Ag2HfTiO5 (P1) / DFT-r2SCAN / density 7.14 g/cm³ / energy above competing phases 93 meV/atom / cohesive energy 5.78 eV/atom
YFeCuGe2 (P2_1/m) / DFT-PBEsol / density 7.36 g/cm³ / energy above competing phases 25 meV/atom / states at Fermi level 0.44 per eV per atom
Bi3GaTe6 (P2_1/c) / r2SCAN+rVV10 / density 7.01 g/cm³ / energy above competing phases 7 meV/atom / cohesive energy 2.86 eV/atom
CrRuSbO7 (P2_1) / r2SCAN+U+rVV10 / density 5.94 g/cm³ / energy above competing phases 54 meV/atom / states at Fermi level 0.16 per eV per atom